DFT results

At the PET-OMat-S (machine-learned potential) level, AlNb3W2 (P4/mmm) shows a K_0 of 188 GPa.

According to HSE06 hybrid DFT, IrLiMgSn (F-43m) has a K_0 of 114 GPa.